First-principles data

GGA-PBEsol gives D019 trititanium aluminide (-2.25% biaxial strain in the (0001) plane) a computed gap between filled and empty levels of 0.000 eV.

PBEsol+D3 predicts that a (101̄0)-oriented 2H-aluminum phosphide surface (film 13.4 angstroms in thickness) has an electron affinity of 4.08 eV.

DFT-LDA gives the (11-20) surface of ZnSnSb2 in R3m (8.9 Å film) (remark: doubtful) a work function of 4.62 eV.

GGA-PBEsol predicts that Fe_V in KNaVF₆ in F4̄3m (substitution level 1/4) has a net spin moment of the cell of 7.001 μB and a largest spin moment on one atom of 4.142 μB.

PBEsol+U gives Rb2MnHgF6 in Fm-3m a net magnetic moment of 0.50 μB/atom.

HSE06@PBE predicts that a (110)-oriented zinc oxide surface in F4̄3m (film 8.1 angstroms in thickness) has an electron affinity of 4.51 eV. In experiments on ZnO (wurtzite, P63mc), the electron affinity is 4.57 eV (298 K).

MACE-MPA-0 (machine-learned potential) predicts that Mn₃Co₃AsP₂ in P6̄2m has an elastic constant C44 of 78.59 GPa, a highest zone-centre vibration of the computed cell of 365.2 cm⁻¹ and an energy of mixing from MnCoP and MnCoAs in the P-62m structure of 22.74 meV/atom.

GGA-PBEsol predicts that the (11-20) surface of Li2TaSbO6 in R-3 (10.3 Å film) has an ionization energy of 7.16 eV.